PBE0-D3(BJ) run on gas-phase reaction MoCpH(CO)3 + H2 → MoH2(CO)3 + CpH finished: modulus of the imaginary harmonic frequency of the transition structure = 863 cm⁻¹, d‡(H···H), breaking bond = 1.348 Å, r‡(Mo···C), breaking = 2.797 Å, C-H distance of the forming bond at the TS = 1.305 Å, Mo-H distance of the forming bond at the TS = 1.798 Å
RPBE on r2SCAN geometries run on W (space group Im3̄m), Te substituting for W at the (112) coherent twin boundary (remark: not checked against measurements) finished: segregation energy at the site closest to the fault plane (negative = bound) = -0.387 eV, minimum segregation energy among sites near the fault, negative if attractive = -0.572 eV
r2SCAN-D4//ωB97X-D3(BJ) run on the gas-phase dissociative electron attachment e⁻ + Ru(OMe) → Ru⁻ + OCH3 (remark: not checked against measurements; an atom's spin-orbit lowering may be too small) finished: thermochemical threshold at 0 K = 1.97 eV
ωB97M(2)//PBE0-D3(BJ) run on gas-phase reaction Si(nPr)(OMe)3 + NH3 → Si(nPr)(NH2)(OMe)2 + MeOH (remark: not checked against measurements) finished: reaction enthalpy at 298 K = 48.2 kJ/mol
optB88-vdW//rev-vdW-DF2 run on elementary step CH₂C(O)CHC(CH₂)O* + O* → CH₂C(O)CHC(CH)O* + OH* on Mo(321) (remark: not checked against measurements) finished: reaction energy for separately adsorbed reactants and products = 0.12 eV
PBE0-D3(BJ)//ωB97X-D3(BJ) run on gas-phase ion-pair formation e⁻ + MoOCl(OEt) → MoOCl⁻ + OEt⁺ (rearranged) + e⁻ (remark: not checked against measurements; a ground state's spin is unsure) finished: thermochemical threshold at 0 K = 9.08 eV
LAK ΔSCF on r2SCAN geometries run on amorphous InGaZnO4 (cooled at 3 K/ps), O atom (neighbours Zn at 1.99 Å (which has 4 O), In at 2.04 Å (4 O), In at 2.10 Å (5 O); 2.31 Å from the defect) at an O vacancy (charge +2; the missing O was bonded to 2 In, 1 Ga and 1 Zn; nearest metals In at 2.3 Å, Zn at 2.4 Å, In at 2.4 Å, Ga at 2.7 Å and Zn at 3.2 Å) (remark: not checked against measurements; a learned potential made the glass; without the cell's charged background, about 0.2 eV higher per unit of positive charge) finished: ΔE_B(O 1s) with respect to the pristine-film O average = 0.39 eV
DFT-r2SCAN run on Y_i in amorphous Ta₃₆Si₁₄N₅₀, relaxed from the largest voids, mean over sites (remark: a learned potential made the glass) finished: net Bader charge on Y at the saddle point of the lowest-barrier jump = 1.97 e, volume assigned to yttrium by Bader partitioning at the transition state of the lowest-activation-energy hop = 13.5 Å^3, magnetic moment of Y at the saddle point of the lowest-barrier hop = 0.0 μB, nearest-neighbour distance of Y at the saddle point of the lowest-barrier hop = 2.21 Å
HISS run on 4H-SiC (space group P6₃mc), substitutional F on the C site complexed with a Si-site vacancy, on the hexagonal site of Si and the quasi-cubic site of C, net spin 1 μB at charge +2 and 2 μB at charge +1 (remark: may be a broken-symmetry spin state; this method missed its lab check) finished: (1+/2+) double donor level above the valence band = 1.24 eV, (1+/2+) double donor level below the conduction band = 2.44 eV
DFT-HSE06 run on AlN, substitutional Ni on the Al site, in its lowest form at each charge (remark: not checked against measurements) finished: change in defect formation energy at -1.5% volumetric strain under hydrostatic deformation, charge state 0 = 27 meV, change in defect formation energy at +1.5% volumetric strain under hydrostatic deformation, charge state 0 = -27 meV, formation energy at -2% (001) biaxial strain relative to the unstrained crystal, q = 0 = 34 meV, formation energy at +2% (001) biaxial strain relative to the unstrained crystal, q = 0 = -50 meV, change in defect formation energy at -1% strain under uniaxial stress along [100] for charge state 0, most favorable orientation = 6 meV, change in defect formation energy at +1% strain under uniaxial stress along [100] for charge state 0, most favorable orientation = -9 meV
rev-vdW-DF2 run on Al₅W (space group P6₃22), (101̄1) surface plane, outer planes as cut: Al/Al/Al/Al at depths of 0.0/0.3/0.6/0.9 Å, number 1 by rising energy of 2 such terminations, which differ deeper down (remark: not checked against measurements) finished: surface energy γ (at mid-range chemical potentials) = 1.58 J/m^2, surface energy γ (Al-poor limit) = 1.63 J/m^2, surface energy γ (Al-rich limit) = 1.52 J/m^2
HSE06 on r2SCAN geometries run on InP (F-43m) with C on 3.12% of the P sites (6.1×10²⁰ cm⁻³), periodic array of neutral dopants, at the undoped r2SCAN+rVV10 lattice, no spin-orbit coupling (remark: this method missed its lab check) finished: Burstein–Moss shift of the undoped host at the same hole concentration in the rigid-band approximation = 0.337 eV, optical effective mass of the undoped host at the same hole concentration in the rigid-band approximation = 0.496 m0, unscreened plasma frequency ħω_p (rigid-band model of the undoped host, same hole density) = 1.31 eV